Simulation summary

When TaV2Fe3 in P4/mmm is calculated with DFT-r2SCAN, the partial DOS of Ta 5d states at E<sub>F</sub> per eV and Ta atom is 0.66, the partial DOS of V 3d states at E<sub>F</sub> per eV and V atom is 0.60 and the partial DOS of Fe 3d states at E<sub>F</sub> per eV and Fe atom is 0.54. When O4 Ru1 Sb1 in No. 109 is calculated with DFT-r2SCAN, the average Bader volume of Ru is 11.8 Å^3, the average Bader volume of Sb is 9.3 Å^3 and the average Bader volume of O is 11.6 Å^3. When Rh<sub>4</sub>IrGa<sub>5</sub> in P4/mmm is calculated with DFT-r2SCAN, the volume is 13.6 Å^3/atom. We ran DFT-r2SCAN on CaZn<sub>13</sub> in Fm-3c and found that its E<sub>f</sub> is -0.19 eV atom⁻¹. Experiment gives CaZn13 (Fm-3c) a formation enthalpy of -0.178 eV/atom (D23). When Ra<sub>3</sub>RhO<sub>6</sub> in C2/m is calculated with DFT-r2SCAN, the average Bader volume of Ra is 27.0 Å^3, the average Bader volume of Rh is 9.7 Å^3 and the average Bader volume of O is 14.5 Å^3. We ran r2SCAN + SOC on Cd1 Fr1 Li1 O2 in No. 12 and found that its r2SCAN-calculated gap including spin-orbit effects is 1.69 eV. When SrGeS<sub>2</sub> in C2/m is calculated with r2SCAN+rVV10, the energy separation ΔE to the next valence band is 1.22 eV. We ran DFT-r2SCAN on La<sub>3</sub>Ru<sub>2</sub>B<sub>2</sub>N<sub>3</sub> in I4/mmm and found that its resistivity–mean free path product along the worst axis is 169 ×10⁻¹⁶ Ω m². When GeV(BO3)2 in R-3 is calculated with r2SCAN+U, the abs(C<sub>Q</sub>) for V is 1.70 MHz, the maximum vanadium nuclear quadrupole resonance (NQR) frequency is 0.365 MHz, the electric field gradient (EFG) V<sub>zz</sub> at boron nuclei is 2.82 ×10²¹ V/m², the asymmetry parameter of the electric field gradient at B is 0.00, the abs(C<sub>Q</sub>) for B is 2.77 MHz and the maximum boron nuclear quadrupole resonance (NQR) frequency is 1.38 MHz. We ran DFT-r2SCAN on YRhSb in P-62m and found that its Y 4d orbital occupancy per atom is 2.1, its centre of gravity of the occupied Y 4d states with respect to the Fermi energy is -2.85 eV, its Rh 4d orbital occupancy per atom is 8.5, its centre of gravity of the occupied Rh 4d states with respect to the Fermi energy is -2.64 eV, its Sb 5s orbital occupancy per atom is 1.5 and its centre of gravity of the occupied Sb 5s states with respect to the Fermi energy is -10.38 eV. We ran r2SCAN+rVV10 on Sr<sub>3</sub>HgBr<sub>8</sub> in R-3m and found that its energy above the convex hull is 72 meV atom⁻¹, its atomisation energy per atom is 3.42 eV atom⁻¹, its density ρ is 4.41 g cm⁻³ and its DFT+SOC formation energy is -1.876 eV atom⁻¹. We ran DFT-HSE06 on Na<sub>4</sub>Ag<sub>3</sub>PbF<sub>12</sub> in Im-3 and found that its calculated energy gap is 3.05 eV. When Ba2BSe4 in P21/m is calculated with r2SCAN+rVV10, the N(E<sub>F</sub>) is 0.087 per eV per atom. When EuTi(BO3)2 in R-3 is calculated with DFT-r2SCAN, the magnetic moment on the europium atom is 6.59 μB and the magnetic moment on the titanium atom is 0.20 μB. We ran DFT-r2SCAN on Sc<sub>4</sub>Mn<sub>3</sub>Al<sub>16</sub> in P4/mmm and found that its compression modulus is 89 GPa. When BaNi2Zn in Pmma is calculated with DFT-r2SCAN, the interband imaginary permittivity ε″ at 3 eV is 10 and the interband imaginary permittivity ε″ at 5 eV is 4.8. We ran DFT-r2SCAN on lithium gadolinium borate in P2<sub>1</sub>/c and found that its hole mass along the b-axis is 1.5 m₀, its m<sub>h</sub>* (5° from a*) is 3.1 m₀ and its effective hole mass along a direction tilted 5° from the c axis is 6.5 m₀. When MnNiP in P-62m is calculated with DFT-r2SCAN, the elastic constant C<sub>11</sub> is 263 GPa, the elastic constant C<sub>12</sub> is 89.0 GPa, the elastic constant C<sub>13</sub> is 86.3 GPa, the elastic constant C<sub>33</sub> is 228 GPa and the elastic constant C<sub>44</sub> is 87.6 GPa. When Cs<sub>2</sub>BaPa<sub>2</sub>O<sub>7</sub> in I4/mmm is calculated with DFT-r2SCAN, the energy above the convex hull is 0.0 meV atom⁻¹, the atomisation energy per atom is 6.31 eV atom⁻¹, the density ρ is 6.88 g cm⁻³ and the DFT+SOC formation energy is -3.318 eV atom⁻¹. When Fr<sub>2</sub>SnSeS<sub>2</sub> in C2/m is calculated with r2SCAN+rVV10, the Sn–S nearest-neighbor distance is 2.34 Å, the Sn–Se nearest-neighbor distance is 2.47 Å and the Fr–S nearest-neighbor distance is 3.46 Å. When Li3GdAs2 in P-3m1 is calculated with DFT-r2SCAN, the hole effective mass m<sub>h</sub>* in the (001) plane is 1.3 m₀ and the effective hole mass along the crystallographic c axis is 0.17 m₀. We ran r2SCAN+U on YUCl<sub>6</sub> in R-3 and found that its E<sub>f</sub> is -2.41 eV atom⁻¹. When VRh<sub>5</sub>Zn<sub>4</sub> in P4/mmm is calculated with DFT-r2SCAN, the spectral reflectance R(λ) at 450 nm is 53 %, the spectral reflectance R(λ) at 550 nm is 53 %, the spectral reflectance R(λ) at 633 nm is 56 % and the spectral reflectance R(λ) at 650 nm is 56 %. We ran DFT-r2SCAN on HfTaN2 in Pbcm and found that its Ta–N nearest-neighbor distance is 2.19 Å and its Hf–N nearest-neighbor distance is 2.23 Å.